ωB97M-V/SMD//B3LYP-D4 run on the first transition state in the aqueous cleavage of the Ge-Si bond of Ge(SiH3)(OH)2-SiH3 (a cluster model of SiGe) by HF2⁻ with NH4⁺, 3 further explicit waters, etchant at 1 mol/L, its parts already together, associative path; at this point: Ge-F forms finished: Wiberg bond index (WBI) for the Ge-Si bond to the departing group = 0.94, net atomic charge of the germanium centre from intrinsic atomic orbitals = 0.85 e, partial charge on the leaving silicon from intrinsic atomic orbital analysis = 0.41 e, Wiberg bond order (WBO) of the forming germanium–fluorine bond = 0.07
transition-state theory on HSE06-D3(BJ)//r²SCAN+rVV10 run on OH-terminated amorphous TiO2 (4.1 OH nm⁻²), reaction [C2H5O]* + Hf(NMe2)4 → NMe2* + [C2H5O]Hf(NMe2)3 (Hf(NMe2)4 = tetrakis(dimethylamido)hafnium) at a full inhibitor layer of ethanol (bound by EtOH + OH* → C2H5O* + H2O; 4.1 per nm²), less one molecule per cell,, 1.46 nm² slab cell, gas phase at 10 Pa (remark: not checked against measurements; a higher saddle may lie on the way; no saddle was found; one patch of a glass that a learned potential made; the products lie above the transition state; with estimated vibrations) finished: log10 of the probability of reaction per gas-surface collision at 250 °C = -1.2
DD-PBE0 on HSE06 geometries run on α-quartz SiO2 (P3221), Cu_i-N_O, charge -1, spin 1/2, about C1 symmetry, nucleus: Si with 4 O at 1.65 to 1.74 Å and 1 Cu at 2.31 Å, 2.31 Å from the atom with the most spin (remark: this charge is never the stable one; the isotropic part lacks core polarization) finished: ²⁹Si Fermi contact term = -422 MHz, ²⁹Si dipolar hyperfine coupling T (A∥ = a_iso + 2T) = -27.8 MHz
r²SCAN+rVV10 run on hydrogen-passivated silicon (001) 2×1 surface at −1.5% strain parallel to the surface, reaction H* + H* → H2(g) (recombinative desorption) with one atom from each of two neighbouring top atoms that aren't dimerised (SiH-H and SiH-H), 2.29 nm² supercell (remark: this method missed its lab check on barriers; a lower path may exist) finished: ΔE‡ = 2.69 eV, activation energy of the reverse reaction starting from the adsorbed products = 2.56 eV